Computed values

Within r²SCAN, Dy2CrO6 in C2/c (remark: 4f moments left out) is found to have a total magnetic moment per atom of 0.0 μ_B/atom.
Within r²SCAN, the (10-13) surface plane of Ba<sub>4</sub>CaMgH<sub>12</sub> in P-3m1 is found to have a surface energy of 0.5 J m-2.
K4CuCl5 in P2/c was studied in HSE, where its theoretical minimum direct band gap equals 4.74 eV.
Within r²SCAN, the (100) surface plane of SrCu<sub>9</sub>In<sub>2</sub> in P4/mbm (remark: on the Cu side of (100), N next to Cu and Sr, H to Cu) is found to have an activation barrier E<sub>a</sub> for dissociative adsorption of NH<sub>3</sub>(g) calculated with the r2SCAN functional of 0.24 eV, a r2SCAN NH<sub>3</sub>* dissociation barrier of 1.01 eV, a transition-state (TS) energy for NH<sub>3</sub> splitting at the r2SCAN level of 0.24 eV and a DFT-r2SCAN energy of side-by-side NH<sub>3</sub> dissociation products of -1.01 eV.